Calculated properties

At the PET-OMat-S (machine-learned potential) level, rhombohedral CdK$_{2}$Se$_{2}$O$_{6}$ (R-3m, No. 166) (+1% biaxial strain in the (0001) plane) shows a strain energy E$_{s}$ of 1.218 meV/atom and an average in-plane normal stress (+ tensile, − compressive) of 1.129 GPa. At the PET-OMat-S (machine-learned potential) level, a freestanding sheet of SnTiSe$_{4}$ (+4.8% biaxial strain in its plane) shows a strain energy E$_{s}$ of 34.80 meV/atom and an average in-plane stress (tensile positive) of 2.555 N/m. According to PET-MAD-S 1.6 (machine-learned potential), orthorhombic Cu$_{3}$AsS$_{4}$ (Pmn2$_{1}$, No. 31) (-1.6% biaxial strain in the (001) plane) has a strain energy E$_{s}$ of 4.788 meV/atom and an average in-plane normal stress (+ tensile, − compressive) of -2.734 GPa. At the PET-MAD-S 1.6 (machine-learned potential) level, cubic cobalt diselenide (Pa-3, No. 205) (+2% uniaxial strain along [111]) shows a strain energy E$_{s}$ of 2.664 meV/atom and an axial stress under uniaxial loading (tensile positive) of 2.613 GPa. According to DFT (LDA), rhombohedral GaInSe$_{2}$ (R3m, No. 160) (-0.8% biaxial strain in the (0001) plane) has a strain energy E$_{s}$ of 1.025 meV/atom and an average in-plane normal stress (+ tensile, − compressive) of -0.820 GPa. According to DFT-PBEsol, Ge3Si (P3m1) (+3.6% shear strain between [1-100] and [0001]) has a strain energy E$_{s}$ of 3.495 meV/atom and a shear component of the stress tensor of 1.432 GPa. According to DFT-PBEsol, monoclinic AlGa$_{2}$InO$_{6}$ (Cm, No. 8) (+1% biaxial strain in the (001) plane) has a strain energy E$_{s}$ of 1.983 meV/atom and an average in-plane normal stress (+ tensile, − compressive) of 3.058 GPa. At the SevenNet-0 (machine-learned potential) level, orthorhombic GaFe$_{2}$N$_{3}$ (Imm2, No. 44) (+2.4% biaxial strain in the (100) plane, other dimensions held) shows a strain energy E$_{s}$ of 10.11 meV/atom and an average in-plane normal stress (+ tensile, − compressive) of 5.895 GPa. According to DFT-PBEsol, monoclinic Bi$_{2}$Na$_{3}$ (C2/c, No. 15) (+2.4% uniaxial strain along [100]) has a strain energy E$_{s}$ of 1.224 meV/atom and an axial stress under uniaxial loading (tensile positive) of 0.584 GPa. At the PET-MAD-S 1.6+D3(BJ) (machine-learned potential) level, triclinic SiPCl (P1, No. 1) (+1.6% uniaxial strain along [001]) shows a strain energy E$_{s}$ of 1.901 meV/atom and an axial stress under uniaxial loading (tensile positive) of 1.500 GPa. At the DFT-PBEsol level, BaSrZr2O6 (P4/mmm) (+2.4% biaxial strain in the (001) plane) shows a strain energy E$_{s}$ of 17.34 meV/atom and an average in-plane normal stress (+ tensile, − compressive) of 7.919 GPa. According to rigid-ion Morse (force field), monoclinic SnSi$_{2}$O$_{6}$ (C2, No. 5) (-1% uniaxial strain along [100]) has a strain energy E$_{s}$ of 0.208 meV/atom and an axial stress under uniaxial loading (tensile positive) of -0.410 GPa. According to PBE+D3(BJ), Nb2WMoSe8 (Imm2) (-4.5% biaxial strain in the (010) plane, other dimensions held) has a strain energy E$_{s}$ of 61.35 meV/atom and an average in-plane normal stress (+ tensile, − compressive) of -11.36 GPa. According to PET-OMat-S (machine-learned potential), rhombohedral Al$_{3}$Ga$_{4}$P$_{7}$ (R3m, No. 160) (+2% biaxial strain in the (0001) plane, other dimensions held) has a strain energy E$_{s}$ of 9.862 meV/atom and an average in-plane normal stress (+ tensile, − compressive) of 3.620 GPa. According to PET-OMat-S+D3(BJ) (machine-learned potential), SnSSe (P63mc) (+0.8% biaxial strain in the (0001) plane) has a strain energy E$_{s}$ of 1.265 meV/atom and an average in-plane normal stress (+ tensile, − compressive) of 1.012 GPa. At the PBE+D3(BJ) level, monoclinic Ga$_{3}$In$_{3}$S$_{2}$Se$_{4}$ (Cm, No. 8) (-1.5% biaxial strain in the (001) plane) shows a strain energy E$_{s}$ of 2.567 meV/atom and an average in-plane normal stress (+ tensile, − compressive) of -1.015 GPa. According to DFT (LDA), RbBr (Pm-3m) (+4.5% shear strain between [001] and [110]) has a strain energy E$_{s}$ of 2.245 meV/atom and a shear component of the stress tensor of 0.516 GPa. At the MACE-MPA-0 (machine-learned potential) level, tetragonal zircon bismuth vanadate (+2.4% biaxial strain in the (001) plane) shows a strain energy E$_{s}$ of 7.734 meV/atom and an average in-plane normal stress (+ tensile, − compressive) of 3.211 GPa. At the rigid-ion Morse (force field) level, tetragonal Sn$_{3}$Sr$_{2}$BaO$_{9}$ (P4/mmm, No. 123) (+1.6% uniaxial strain along [110]) shows a strain energy E$_{s}$ of 2.460 meV/atom and an axial stress under uniaxial loading (tensile positive) of 3.588 GPa. According to optB88-vdW, PbSn4Se5 (I4/mmm) (+1.6% biaxial strain in the (001) plane) has a strain energy E$_{s}$ of 5.715 meV/atom and an average in-plane normal stress (+ tensile, − compressive) of 1.899 GPa. According to PET-OMAD-S (machine-learned potential), delafossite silver indium oxide (R-3m, No. 166) (-3.6% biaxial strain in the (10-10) plane) has a strain energy E$_{s}$ of 31.87 meV/atom and an average in-plane normal stress (+ tensile, − compressive) of -9.938 GPa. According to SevenNet-0 (machine-learned potential), Ni3Fe (R-3m) (+1% biaxial strain in the (0001) plane) has a strain energy E$_{s}$ of 1.376 meV/atom and an average in-plane normal stress (+ tensile, − compressive) of 2.082 GPa. At the DFT-PBEsol level, monoclinic SnZn$_{2}$GeO$_{6}$ (C2/m, No. 12) (+2% uniaxial strain along [001], other dimensions held) shows a strain energy E$_{s}$ of 3.134 meV/atom and an axial stress under uniaxial loading (tensile positive) of 4.713 GPa. At the DFT-PBEsol level, trigonal AlGaCu$_{2}$O$_{4}$ (P-3m1, No. 164) (-1% uniaxial strain along [11-20]) shows a strain energy E$_{s}$ of 0.856 meV/atom and an axial stress under uniaxial loading (tensile positive) of -2.380 GPa. According to SevenNet-l3i5 (machine-learned potential), MnP-type iron monophosphide (Pnma, No. 62) (+3% biaxial strain in the (010) plane) has a strain energy E$_{s}$ of 14.76 meV/atom and an average in-plane normal stress (+ tensile, − compressive) of 7.495 GPa. According to r2SCAN+D3(BJ), tetragonal calcium hydride bromide (CaHBr) (P4/nmm, No. 129) (+1% biaxial strain in the (001) plane) has a strain energy E$_{s}$ of 0.823 meV/atom and an average in-plane normal stress (+ tensile, − compressive) of 0.669 GPa. According to SevenNet-l3i5 (machine-learned potential), orthorhombic Zr$_{3}$HfO$_{8}$ (Pmm2, No. 25) (+0.5% biaxial strain in the (010) plane) has a strain energy E$_{s}$ of 0.405 meV/atom and an average in-plane normal stress (+ tensile, − compressive) of 1.095 GPa. At the DFT-PBE level, CsAlSeTe (Fmmm) (+3% uniaxial strain along [010]) shows a strain energy E$_{s}$ of 1.420 meV/atom and an axial stress under uniaxial loading (tensile positive) of 0.425 GPa. At the MACE-MPA-0+D3(BJ) (machine-learned potential) level, trigonal In$_{4}$Se$_{3}$S (P3m1, No. 156) (-2% biaxial strain in the (0001) plane) shows a strain energy E$_{s}$ of 7.227 meV/atom and an average in-plane normal stress (+ tensile, − compressive) of -2.034 GPa. According to PET-OMat-S (machine-learned potential), trigonal V$_{3}$Ta$_{2}$CN$_{4}$ (P3m1, No. 156) (-1.2% biaxial strain in the (10-10) plane) has a strain energy E$_{s}$ of 6.677 meV/atom and an average in-plane normal stress (+ tensile, − compressive) of -9.503 GPa. At the MACE-MPA-0 (machine-learned potential) level, Fe (I4/mmm) (-1% biaxial strain in the (001) plane) (remark: doubtful) shows a strain energy E$_{s}$ of 0.851 meV/atom and an average in-plane normal stress (+ tensile, − compressive) of -1.454 GPa. According to MACE-MPA-0 (machine-learned potential), monoclinic NiPdGeSi (Pm, No. 6) (+0.8% uniaxial strain along [100]) has a strain energy E$_{s}$ of 0.294 meV/atom and an axial stress under uniaxial loading (tensile positive) of 0.832 GPa.